{"compound": "LiHgO", "space_group": "R-3m", "method": "r²SCAN", "density [g/cm³]": 8.29, "energy above competing phases [meV/atom]": 70, "cohesive energy [eV/atom]": 2.78}
{"compound": "Au₂Sc₂Cs", "space_group": "I4/mmm, tetragonal", "method": "PBE", "formation energy [eV per atom]": -0.28}
{"compound": "Ru₂Y₃Si₃", "space_group": "Cmcm, orthorhombic", "method": "r²SCAN", "volume [Å³ per atom]": 19.3}
{"compound": "NaOH·H₂O", "space_group": "Pmm2, orthorhombic", "method": "r²SCAN+rVV10", "magnetic moment [μB per atom]": 0.00}